Computed values

compound & space group & system & method & remark & result & observed \\
\hline
TiZrN₂ & No. 65 & - & r2SCAN meta-GGA & - & lattice constant a 8.878 Å; b lattice parameter 12.52 Å; unit-cell edge length c 3.128 Å & - \\
Ti₃Zr₂HfN₆ (100) surface & No. 12 & 9.3 Å film & GGA-PBEsol & - & electron work function 3.00 eV & - \\
LaYO3 & P3m1 & Ti substituting for Y, under -1.2% of biaxial strain in the (0001) plane, 25% Ti & rSCAN & - & net μ_spin per cell 1 μB; highest spin moment of any atom 0.388 μB & - \\
Ni₁₂Pt₂Pd & No. 12 & - & GGA-PBE & - & volume 12.1 A^3/atom & - \\
cubic tripotassium antimonide (110) surface & - & 5.9 Å film & GGA-PBE & - & electron affinity 2.03 eV & K3Sb (cubic, Fm-3m): electron affinity = 0.9 eV (p-type) \\
HfGeSi₂O₈ & No. 47 & - & GGA-PBE & - & volume 9.8 A^3/atom & - \\
Ti₃ZrN₄ & No. 221 & neutral Ti vacancy, 32-atom cell, from the pure elements & GGA-PBEsol & - & formation energy E_f 3.57 eV & - \\
rutile vanadium(IV) oxide (001) surface & - & 5.7 Å film & DFT-LDA & - & electron work function 5.29 eV & VO2 (P21/c): work function = 4.81 eV \\
Ge₇Si₃ & No. 8 & B dopant on a Si site (site 3 of 3), 1 in 9 & GFN1-xTB (tight binding) & - & theoretical ε(lowest unoccupied) − ε(highest occupied) 0.000 eV & - \\
312 MAX phase Ti₃C₂Ge & - & In dopant on a Ge site, 1 in 8 & GGA-PBEsol & - & ΔE_sub 0.84 eV & - \\
NiPtS₂ & No. 160 & - & DFT-LDA & - & density of states within about 0.4 eV of the Fermi energy 0.567 states/eV per atom & - \\
sphalerite-type cadmium(II) selenide & - & neutral Se vacancy, 32-atom cell & GGA-PBE & - & average nearest-neighbor outward relaxation at the defect site -0.131 Å; largest host-atom relaxation distance 0.766 Å & - \\
Bi₂ZnO₆ (001) surface & No. 136 & 5.0 Å film & WC & - & valence band maximum below the vacuum level 6.43 eV & - \\
CsSrCl3 & P1 & - & HSE06@PBE & - & theoretical energy band gap 6.27 eV & - \\
MoTaS₂Se₂ & No. 156 & neutral Ta on the Mo site, 24-atom cell & DFT-LDA & - & density of states within about 0.4 eV of the Fermi energy 0.474 states/eV per atom & - \\
wurtzite-stannite MnCu₂GeS₄ & - & - & r2SCAN meta-GGA & - & effective mass of electrons 1.16 m₀ & - \\
tin monotelluride (SnTe) & No. 166 & atomically thin sheet, 3 layers & r2SCAN meta-GGA & - & valence band maximum below the vacuum level 4.19 eV & - \\
SnPbSeTe (11-20) surface & No. 160 & 8.8 Å film & DFT-LDA & - & theoretical E_g^dir 0.752 eV & - \\
Hf5C2N3 & R-3m & (100) surface, 5.6 Å film & GGA-PBE & - & E_surf 3.44 J m⁻² & - \\
LaPd2Sb2 & P4/nmm & (100) surface, 9.2 Å film & PET-OMat-S (machine-learned potential) & - & E_surf 0.68 J m⁻² & - \\
Zr₂HfS₆ (0001) surface & No. 164 & 8.7 Å film & SCAN & - & electron affinity 4.73 eV & - \\
Mn2P & P-62m & - & r2SCAN meta-GGA & - & total magnetic moment per atom 1.66 μB/atom & - \\
InBi₂SbS₂Te₄ & - & Zr dopant on a Bi site (site 2 of 2) in a sheet, 1 in 4 & r2SCAN meta-GGA & doubtful & electron affinity 4.81 eV & - \\
AlCuAg & No. 44 & - & GGA-PBEsol & - & density of states within about 0.4 eV of the Fermi energy 0.229 states/eV per atom; VRH shear modulus G 35.00 GPa; Young's modulus (Voigt–Reuss–Hill average) 96.29 GPa; Poisson's ratio (Hill) 0.376 & - \\